{"formula": "beta-Si3N4", "case": "Ti at an interstitial site (Ti_i), charge +1, spin 3/2, about S6 symmetry, nucleus: Ti with 6 N at 2.43 Å, part of the defect and with the most spin", "xc": "DD-PBE0 on HSE06 geometries", "remark": "not checked against measurements", "⁴⁷Ti quadrupolar coupling constant [MHz]": 15.5}
{"formula": "melt-quenched amorphous InGaZnO4 (quench rate 3 K/ps)", "case": "Ga atom (bonded to 5 O at 1.91 to 2.14 Å), quenched, defect-free, sample ID 3", "xc": "DFT-r2SCAN", "remark": "such values missed their lab check; a learned potential made the glass", "⁷¹Ga QCC (C_Q) [MHz]": -20.1, "asymmetry parameter of the nuclear quadrupole interaction": 0.33}
{"formula": "GaN", "case": "F–O complex (F_N–O_N), charge +1, atom: Ga with 2 N at 2.00 Å, 1 O at 2.11 Å, 1 F at 2.43 Å and 1 Ga at 2.70 Å, 2.1 Å from the defect", "xc": "PBEsol ΔSCF on r²SCAN geometries", "remark": "such values missed their lab check, which had only other elements", "ΔBE(Ga 2p) vs. defect-free bulk [eV]": 0.36}
{"formula": "h-BN", "sg": "P63/mmc", "case": "Mo on B's site", "xc": "DFT-HSE06", "nearest-neighbour Mo–N distance, charge state -1 [Å]": 1.96, "off-centre displacement of the Mo atom at charge -1 [Å]": 1.42, "nearest-neighbour Mo–N distance, charge state -2 [Å]": 2.03, "off-centre displacement of the Mo atom at charge -2 [Å]": 1.47}
{"formula": "first transition state in the aqueous cleavage of the Si-O bond of Si(OH)3-OSO2OH (a cluster model of SiO2 in sulfuric acid) by water", "case": "3 further explicit waters, in pure water, associative path; at this point: Si-O forms", "xc": "ωB97M-V/SMD//B3LYP-D4", "Wiberg bond order (WBO) of the silicon–oxygen bond to the leaving group": 0.60, "central Si atomic charge (IAO) [e]": 1.91, "partial charge on the leaving oxygen from intrinsic atomic orbital analysis [e]": -0.95, "Wiberg bond index (WBI) for the incipient Si–O bond": 0.19}
{"formula": "polar o-Hf0.5Zr0.5O2 with 3.12% of the cations replaced by Sr and 1.56% of the O sites left vacant as compensation", "case": "film orientation (111), 0% biaxial strain, Zr16Hf15SrO63 simulation cell, one quasi-random structure", "xc": "r²SCAN+rVV10", "remark": "not checked against measurements", "mean strain-clamped static permittivity, electronic plus ionic": 23.1, "ε_⊥ (static, normal to the film plane, fixed strain)": 23.4, "orientationally averaged ε_∞": 4.84, "static relative permittivity ε_r along the long axis a at constant strain": 20.3, "static dielectric constant along b at fixed strain": 24.4, "static dielectric constant parallel to the polarization axis c at constant strain": 24.8}
{"formula": "amorphous SiO2 with a methylated surface, used as a model of SiOCH, having 2.8 Si-CH3 and 1.4 OH per square nanometer", "case": "MoO2Cl2 adsorbed on a full inhibitor layer of acetic acid (bound by AcOH + OH* → C2H3O2* + H2O; 0.7 per nm²), 1.45 nm² surface unit cell", "xc": "transition-state theory on r²SCAN+rVV10", "remark": "not checked against measurements; one patch of a glass that a learned potential made; the slab may have a lower form; with estimated vibrations", "decadic logarithm of the molecular desorption rate constant in s⁻¹ at 250 °C": 12.3}
{"formula": "wurtzite AlN with B on 25% of the cation sites", "case": "stress-free, one quasi-random Al36B12N48 cell, lowest unconstrained path found for polarization reversal in 48 formula units", "xc": "DFT-PBEsol", "remark": "not checked against measurements", "polarisation switching barrier [meV per formula unit]": 64.9}
{"formula": "[Zn(C4H5O6)(H2O)4]⁺ cation in water", "case": "octahedral, singlet, ligand bound by 1 alcohol OH and 1 carboxyl O, protonated at alcohol O, carboxyl O and coordinated alcohol O; ligand, in any protonation state: L-tartrate", "xc": "B3LYP-D4/C-PCM with no outer waters", "O–H bond length of the H with the most positive partial charge [Å]": 0.971, "ZPE correction [kJ/mol]": 530.7, "zinc coordination number (CN)": 6}
{"formula": "CH2C(CH)O* + O* -> CH2C(C)O* + OH* on Ru (0001)", "xc": "harmonic transition-state theory on RPBE//rev-vdW-DF2", "log10 k_fwd (s⁻¹ per site, unit coverages) at 200 °C": -1.8, "log10 k_fwd (s⁻¹ per site, unit coverages) at 300 °C": 0.9, "log10 k_fwd (s⁻¹ per site, unit coverages) at 400 °C": 2.7, "lg(k_rev/s⁻¹) at 300 °C, site-normalised, unit coverages": 4.4}
{"formula": "gas-phase reaction InH2 → InH + H", "xc": "PBE0-D3(BJ)", "remark": "not checked against measurements", "reaction enthalpy for bond cleavage at 298 K [kJ/mol]": 144.1, "reaction entropy at a temperature of 298 K and a pressure of 1 bar [J/(mol K)]": 88}
{"formula": "clean bixbyite In2O3(111)", "case": "ligand transfer O* + CCl4 → O-CCl3* + Cl*, which hands Cl to a top In atom (originally bonded to 5 O), surface unit cell of 1.78 nm²", "xc": "HSE06-D3(BJ)//r²SCAN+rVV10", "remark": "not checked against measurements", "initial-state adsorption energy E_ads (negative values indicate binding) [eV]": -0.86}
{"formula": "parallel bilayer InSe at the midpoint of the sliding path from AbbA BccB to AbbA CaaC", "case": "P = 1 GPa along the layer normal, ABC notation starting at the bottom, uppercase for anion sites", "xc": "rev-vdW-DF2", "remark": "not checked against measurements; sensitive to the choice of valence shells", "energy (enthalpy) relative to AbbA BccB stacking [meV per unit cell]": 31.94, "perpendicular distance between facing atomic planes of neighbouring layers [Å]": 2.970}
{"formula": "amorphous WO3 with an OH density of 4.1 nm⁻², as a model of native W oxide", "case": "reaction O-H* + Ru(cymene)(chd) → O-Ru(chd)(cymene·H)* (Ru(cymene)(chd) = (1,3-cyclohexadiene)(p-cymene)ruthenium), 1.46 nm² supercell, gas pressure 10 Pa", "xc": "transition-state theory on r²SCAN+rVV10", "remark": "this method missed its lab check on sticking probabilities; a lower path may exist; one patch of a glass that a learned potential made", "decadic logarithm of the reverse reaction rate constant, k in s⁻¹, at 250 °C": -3.5}
{"formula": "monoclinic ZrO2(-111), hydroxylated (4.5 bridging OH per nm²)", "case": "HfCl4 adsorbed on a full inhibitor layer of butanethiol (bound by BuSH + OH* → C4H9S* + H2O; 3.0 per nm²), less one molecule per cell,, 1.33 nm² surface unit cell", "xc": "HSE06-D3(BJ)//r²SCAN+rVV10", "remark": "not checked against measurements", "energy of molecular adsorption, with negative values meaning bound [eV]": -3.19}
{"formula": "SiC", "sg": "P63mc", "case": "tellurium substituting for silicon at a (0001) quadruple Shockley-type stacking fault, (4,4) in Zhdanov notation,, 4H polytype, Zhdanov notation read towards the Si face, charge state 0", "xc": "HSE06 on r²SCAN geometries", "remark": "not checked against measurements", "ΔE_seg (site adjacent to the fault plane, nearest position, negative = segregation favored) [eV]": -0.123, "minimum segregation energy among sites near the fault, negative if attractive [eV]": -0.280}